Computed values

[r²SCAN+rVV10] Sc5GeTe4 (space group C2/m): width of the photon-energy range with indefinite permittivity = 0.00 eV, C*_ab = 2, lightness index L* = 64.5, a* = -1, b* value = 1, minimum ħω_p over polarizations = 2.52 eV
[r²SCAN+rVV10] BiIn2Te3 (space group Immm): width of the photon-energy range with indefinite permittivity = 0.00 eV, C*_ab = 5, lightness index L* = 82, a* = 3, b* value = -4, minimum ħω_p over polarizations = 3.99 eV
[r2SCAN meta-GGA] PrRh6P4 (space group P-6): width of the photon-energy range with indefinite permittivity = 0.00 eV, C*_ab = 3, lightness index L* = 77, a* = -3, b* value = 0.0, minimum ħω_p over polarizations = 1.80 eV
[r2SCAN meta-GGA] TiFe6Al6 (space group Immm): width of the photon-energy range with indefinite permittivity = 0.00 eV, C*_ab = 4, lightness index L* = 78, a* = 1, b* value = 4, minimum ħω_p over polarizations = 2.18 eV